## free pair of neutral germanium and ruthenium atoms, spin treatment: unrestricted, state: lowest found
scalar-relativistic Hartree-Fock results
remark: unlike r2SCAN's
net unpaired electron count at an internuclear distance of 0.3 Å: 2
net unpaired electron count at an internuclear distance of 0.35 Å: 2
net unpaired electron count at an internuclear distance of 0.4 Å: 2
net unpaired electron count at an internuclear distance of 0.9 Å: 2
net unpaired electron count at an internuclear distance of 1 Å: 2
net unpaired electron count at an internuclear distance of 1.1 Å: 2

## amorphous SiO2 with 4.1 OH per nm², reaction [C4H9O3P]H* + HfI4 → [C4H9O3P]HfI3* + HI at a full inhibitor layer of butylphosphonic acid (bound by BuPO3H2 + OH* → PC4H10O3* + H2O; 3.4 per nm²), 1.45 nm² cell, gas at 10 Pa
transition-state theory on r2SCAN+rVV10 results
remark: not checked against measurements; one patch of a glass that a learned potential made; the slab has a lower form; with estimated vibrations
Arrhenius activation energy for reaction from the adsorbed state (250 °C): 0.23 eV
log10 of the prefactor of the reaction from the adsorbed state in s⁻¹ at 250 °C: 13.1
log10 k$_{fwd}$ (k$_{fwd}$ in s⁻¹, adsorbed reactant) at 250 °C: 10.9
log10 of the reaction probability at 250 °C: 0.0

## [Al(C$_{10}$H$_{12}$N$_{2}$O$_{8}$)(OH)]²⁻(aq), octahedral, singlet, ligand bound by 2 amine N and 3 carboxyl O; ligand, in any protonation state: ethylenediaminetetraacetate
ωB97M-V/SMD//B3LYP-D4 with 12 explicit outer waters results
total outer-water charge (IAO): -0.65 e

## Sc substituting for Al at the coincidence interface of Al3Sc(111) with Si-terminated 3C-SiC(111), Γ = 1/1.16 nm⁻² (antisite atoms), 4:13 surface-cell registry, azimuthal rotation 13.9°, SiC strained 4.1% and 4.1%
PBEsol results
remark: not checked against measurements; an idealized interface, with no sites tried inside the SiC
solute binding energy at the most stable site relative to a substitutional site in bulk Al$_{3}$Sc, negative if bound: -1.77 eV

## clean NiAl(110), surface Al atom (bonded to 6 Ni and 2 Al, and to N of the adsorbate; 0.3 Å above the adsorbate-free surface's top heavy atom) beside intact adsorbed HNEt2, surface concentration Γ = 1.08 nm⁻²
r2SCAN ΔSCF on r2SCAN+rVV10 geometries results
remark: its lab check passed, but had no case like this
Al 2p3/2 binding energy shift relative to the substrate peak: 0.30 eV
initial-state component of the Al 2p3/2 binding energy shift with respect to the substrate line: 0.43 eV
final-state component of the Al 2p3/2 CLS (referenced to the substrate line): -0.13 eV

## appearance of O⁺ from gaseous NiOI under electron impact (co-products: NiI + 2 e⁻)
CCSD(T)//ωB97X-D3(BJ) results
remark: not checked against measurements
thermodynamic threshold energy at 0 K: 16.77 eV

## β-trisilicon tetranitride, iridium interstitial, M$_{tot}$ = 2 μ_B at q = +1, M$_{tot}$ = 1 μ_B at q = 0
DD-r2SCAN results
remark: other motions may carry the capture; such barriers missed their lab check, and real ones can be far lower
Marcus barrier for conduction-band electron capture by the +1 charge state: 0.54 eV

## diamond cubic elemental silicon (space group #227), tellurium at a substitutional site, M$_{tot}$ = 1 μ_B at q = +1, M$_{tot}$ = 0 μ_B at q = 0
HISS results
remark: this method missed its lab check
(0/+) charge transition level above the VBM: 1.30 eV
(0/+) charge transition level below the CBM: 0.12 eV
measured: Si (Fd-3m): defect level below the conduction band 198.8 meV (for Te, donor, optical ionisation energy), defect level below the conduction band 0.1988 eV (for Te, neutral substitutional donor, ground state 1s(A1))

## one nickel atom on free-standing monolayer 1H-MoS$_{2}$ with one molybdenum vacancy
r2SCAN+rVV10 results
remark: this method missed its lab check
−ΔE$_{ads}$ at the most stable site, relative to the free atom: 7.73 eV
transition-state energy for penetration relative to the free atom: -7.59 eV
most favorable site energy measured from bulk nickel: -2.88 eV
transition-state energy for passing through the sheet, relative to bulk Ni: -2.74 eV
most favourable site energy, adatom on the perfect sheet taken as zero: -4.46 eV
energy difference between the penetration transition state and an adatom on the pristine sheet, positive if the transition state is higher: -4.32 eV

## PdSc (space group #221)
r2SCAN + SOC results
remark: not checked against measurements
G/A (ballistic) across (001): 0.835 ×10¹⁵ S/m²
G/A (ballistic) across (110): 0.949 ×10¹⁵ S/m²
G/A (ballistic) across (111): 1.01 ×10¹⁵ S/m²
orientation-averaged ballistic conductance per unit area: 0.945 ×10¹⁵ S/m²

## Ta$_{2}$N (tantalum heminitride) (space group #162), copper replacing tantalum, Δμ$_{i}$ ≤ 0 and vacancy E$_{f}$ ≥ 0 as the only bounds on the rich limits, no limits from other compounds
RPBE on r2SCAN geometries results
remark: not checked against measurements
dissolution energy of Cu from bulk Cu (Ta-rich): 2.30 eV
dissolution energy of Cu from bulk Cu (N-rich): 1.13 eV

## TaN (tantalum(III) nitride) (space group #187), WC-type crystal, [2$\bar{1}$$\bar{1}$0] tensile test, cell otherwise free to relax
RPBE results
true axial stress σ$_{t}$ under 1% tensile strain: 5.16 GPa
true axial stress σ$_{t}$ under 2.5% tensile strain: 12.5 GPa
true axial stress σ$_{t}$ under 5% tensile strain: 23.7 GPa
true axial stress σ$_{t}$ under 7.5% tensile strain: 32.8 GPa
true axial stress σ$_{t}$ under 10% tensile strain: 40.4 GPa
true axial stress σ$_{t}$ under 12.5% tensile strain: 46.6 GPa

## thermal ALD of Ru on Ru(0001) from Ru(cymene)(tmm), then HI, then H2, doses: 10 Pa for 2 s then 100 Pa for 10 s then 100 Pa for 10 s, with 5 s purges, cymene: p-cymene, tmm: trimethylenemethane
a mean-field microkinetic model on r2SCAN+rVV10//rev-vdW-DF2 (worse than guessing on published processes) results
remark: this model missed its lab check; the model has no sink for the precursor's carbon, so any that stays limits growth
minimum temperature of the ALD window, scanned from 50 to 400 °C: 400 °C

## amorphous HfO$_{2}$ film surface with an areal OH density of 6.7/nm², reaction AlMe3 → AlMe2* + Me* (AlMe3 = trimethylaluminium), 1.19 nm² periodic slab model
r2SCAN+rVV10 results
remark: one patch of a glass that a learned potential made
Al–O separation at the saddle point for the bond that forms: 2.54 Å
C–Hf separation at the saddle point for the bond that forms: 2.50 Å
d$_{TS}$(Al–C) of the bond cleaved in the reaction: 2.17 Å
TS imaginary frequency (lower bound): 100 1/cm

## wurtzite beryllium monoxide, cobalt replacing beryllium
r2SCAN results
remark: this charge state isn't settled
Bader charge of the Co atom in charge state +2: 1.69 e

## the aqueous equilibrium [Pd(H2O)4]²⁺ + SO4²⁻ ⇌ [Pd(SO4)(H2O)3] + H2O, ligand, in any protonation state: sulfate
DLPNO-CCSD(T)/CBS//B3LYP-D4 plus ωB97M-V/SMD solvation with no outer waters results
remark: the same calculation in ωB97M-V/SMD missed its lab check; the method's mean absolute error on like measurements is 9.5 log units
log10 of the association constant at 25 °C: 17.7

## gas-phase dissociative electron attachment e⁻ + GeMe3(NC4H8) → GeMe3⁻ + NC4H8, ligand: pyrrolidino
r2SCAN-D4//ωB97X-D3(BJ) results
remark: not checked against measurements
thermodynamic threshold energy at 0 K: 1.78 eV

## gaseous HfF2Cl⁺, singlet, cation of: chlorodifluorohafnium
ωB97X-D3(BJ) results
zero-point energy: 0.145 eV

## hydroxylated MgO(111), with 13.1 bridging OH per nm², Hf atom (in Cl3Hf; bonded to 3 Cl, and to 3 O of the surface) of the adsorbed product of the step O-H* + HfCl4 → O-HfCl3* + HCl, coverage 1.09 per nm²
r2SCAN ΔSCF on r2SCAN+rVV10 geometries results
remark: its lab check passed, but had no case like this; its calibration, in a metal, may not carry over; the product may have lower forms; less sure for a transition metal in a compound
Hf 4f7/2 XPS binding energy referred to the vacuum level of the surface before adsorption and calibrated to a single measured peak: 19.43 eV

## aqueous Ge-Sn scission with OH⁻ as the etching species (GeF$_{3}$-SnH$_{3}$ cluster for GeSn), 3 additional explicit water molecules, 1 M etchant, associative mechanism
ωB97M-V/SMD//B3LYP-D4 results
remark: this method missed its lab check
gas-phase ΔE$_{el}$ part of the activation Gibbs energy at 25 °C: 100.8 kJ mol⁻¹
implicit solvation term in ΔG‡ (25 °C): 3.3 kJ mol⁻¹
vibrational zero-point term in the activation Gibbs energy at T = 25 °C: -5.1 kJ mol⁻¹
thermal correction to ΔH‡ at 25 °C (ZPE not included): -4.8 kJ mol⁻¹
−TΔS contribution to ΔG‡ at 25 °C: 9.7 kJ mol⁻¹

## the gas-phase dissociative ionization e⁻ + C2F5Cl → CF2ClCF2⁺ + F + 2 e⁻, parent molecule: chloropentafluoroethane
r2SCAN-D4//ωB97X-D3(BJ) results
thermodynamic threshold energy at 0 K: 14.08 eV

## gaseous P(OMe), name: methoxophosphorus
binary-encounter-Bethe (BEB) theory on Hartree-Fock orbitals with an ωB97M-V threshold results
remark: not checked against measurements
total ionisation cross section σ$_{ion}$ for 70 eV electrons: 7.59 Å²
total ionisation cross section σ$_{ion}$ for 100 eV electrons: 7.38 Å²
total ionisation cross section σ$_{ion}$ for 200 eV electrons: 5.86 Å²
total ionisation cross section σ$_{ion}$ for 500 eV electrons: 3.44 Å²
total ionisation cross section σ$_{ion}$ for 1000 eV electrons: 2.08 Å²

## the gas-phase reaction GeCl(NH2)3 → GeCl(NH2)2 + NH2
ωB97M-V//PBE0-D3(BJ) results
remark: not checked against measurements
bond dissociation enthalpy at 298 K: 361.8 kJ mol⁻¹
Gibbs free energy of reaction at 298 K and 1 bar: 310 kJ mol⁻¹
Gibbs free energy of reaction at 500 K and 1 bar: 275 kJ mol⁻¹
Gibbs free energy of reaction at 700 K and 1 bar: 240 kJ mol⁻¹

## gaseous CrO2, name: chromium dioxide
binary-encounter-Bethe (BEB) theory on Hartree-Fock orbitals with an ωB97M-V threshold results
remark: not checked against measurements; its ionization threshold is unsure; Hartree-Fock's electronic state may differ from DFT's
total ionisation cross section σ$_{ion}$ for 12 eV electrons: 0.0579 Å²
total ionisation cross section σ$_{ion}$ for 15 eV electrons: 0.296 Å²
total ionisation cross section σ$_{ion}$ for 20 eV electrons: 1.25 Å²
total ionisation cross section σ$_{ion}$ for 30 eV electrons: 2.86 Å²
total ionisation cross section σ$_{ion}$ for 50 eV electrons: 4.48 Å²
total ionisation cross section σ$_{ion}$ for 70 eV electrons: 5.12 Å²

## gas-phase H2 activation by PtCl2(CO)2 through oxidative addition to yield PtH2Cl2(CO)2
ωB97X-D3(BJ) results
cleaved H-H bond distance in the product: 2.00 Å
Mayer bond index of the former H–H bond in the product: 0.06
r(Pt–H) for the bond formed in the product: 1.55 Å
MBO of the newly formed Pt–H bond in the product: 0.82
Hirshfeld charge of the platinum atom in the product: 0.36 e

## MeOH adsorbed on bare TiN(111), ending in Ti, coverage 1.08 per nm², reacted: split into CH3 (on Ti) and OH (on Ti), 1 C-O bond opened
vdW-DF2 results
remark: the same calculation in r2SCAN+rVV10 missed its lab check; other products may be lower
energy change on reactive adsorption of the gas-phase molecule (negative if exothermic): -4.54 eV

## reactant complex of the gas-phase oxidative addition Ru(CH3)Cp(CO) + SiH2Cl2 → RuH(SiHCl2)(CH3)Cp(CO), total electron spin 0
PW6B95-D3(BJ)//ωB97X-D3(BJ) results
remark: not checked against measurements
enthalpy relative to the separated reactants at 298 K: -61.4 kJ mol⁻¹

## amorphous In-Zn oxide (In:Zn = 1:5), In atom (bonded to 5 O; to 6 O without the defect; 2.63 Å from the defect) at an O vacancy (charge 0; the missing O was bonded to 3 In and 2 Zn; nearest metals In at 1.5 Å, Zn at 2.2 Å, Zn at 2.3 Å, In at 2.6 Å and In at 2.6 Å)
r2SCAN results
remark: such values missed their lab check, which had only other elements; a learned potential made the glass; the sign means little, as η is near 1
¹¹⁵In nuclear quadrupole coupling constant (C_Q): -133 MHz
quadrupolar asymmetry parameter η$_{Q}$: 0.91

## zinc-blende gallium monoarsenide, beryllium replacing gallium
HSE06 results
minimum Be–As interatomic distance in charge state -1: 2.29 Å
off-center displacement of Be (charge state -1): 0.05 Å

## gas-phase reaction Ti(NHMe)4 → TiH(NHMe)3 + HN=CH2
transition-state theory on r2SCAN-D4//ωB97M-V results
remark: not checked against measurements; the saddle lies below the separated products
base-10 logarithm of the high-pressure limiting rate constant (in s⁻¹) at 200 °C: -8.1
base-10 logarithm of the high-pressure limiting rate constant (in s⁻¹) at 300 °C: -4.5
base-10 logarithm of the high-pressure limiting rate constant (in s⁻¹) at 400 °C: -2.0

## Co(CO)* → Co* + CO* on the Al/Co-terminated (110) surface of CoAl
harmonic transition-state theory on RPBE//rev-vdW-DF2 results
remark: the program warned about an electronic state
base-10 logarithm of the forward reaction rate constant in s⁻¹ at 200 °C: 11.4
base-10 logarithm of the forward reaction rate constant in s⁻¹ at 300 °C: 11.6
base-10 logarithm of the forward reaction rate constant in s⁻¹ at 400 °C: 11.7

## H interstitial in 2:1:1 (In:Ga:Zn) amorphous In-Ga-Zn oxide
HISS results
remark: a learned potential made the glass; not checked against measurements; leaves out levels buried in the valence band; some of its traps are shallow in r2SCAN, and may ionise in a larger cell
standard deviation over sites of the filled Kohn-Sham defect level (charge -1, as a hydroxyl beside two trapped electrons): 0.53 eV